First-principles data

At the r2SCAN+D3(BJ) level, NbOClBr2 (C2) shows a lowest Γ-point phonon frequency excluding acoustic modes (imaginary reported as negative) of 38.47 cm-1.
According to LDA, wolfram (Ibam, No. 72) has a density of states within about 0.2 eV of the Fermi energy of 0.973 states/eV per atom.